Calculations on VNbO4 [Imm2] with HSE06+D3(BJ) yield a maximum atom-resolved spin moment of 1.357 Bohr magnetons.